DFT results

Within Stillinger-Weber (force field), Zn₂HgS₂Se (P3m1) is found to have a modulus of rigidity (Hill average) of 25.91 GPa, a VRH-averaged elastic modulus E of 69.86 GPa, an elastic modulus C11 of 108.5 GPa, an elastic modulus C12 of 56.92 GPa, an elastic modulus C13 of 58.74 GPa and an elastic modulus C33 of 126.5 GPa.
Within PET-OMat-S (machine-learned potential), WCoGe (P6̄2m) is found to have a modulus of rigidity (Hill average) of 94.13 GPa, a VRH-averaged elastic modulus E of 248.2 GPa, an elastic modulus C11 of 344.5 GPa, an elastic modulus C12 of 144.7 GPa, an elastic modulus C13 of 186.4 GPa and an elastic modulus C33 of 323.9 GPa.